First-principles data

first intermediate in the aqueous cleavage of the Ta-N bond of TaO(OH)2-NHTaO(OH)2 (a cluster model of the oxidised surface of a nitride of Ta) by H2O2 (keeping its O-O bond), 3 further explicit waters, etchant at 1 mol/L, a path on which the metal first binds the new group; at this point: with the bond whole and a new group other than water on the metal / ωB97M-V/SMD//B3LYP-D4 / Ta-N Wiberg bond order (bond to the leaving group) 0.47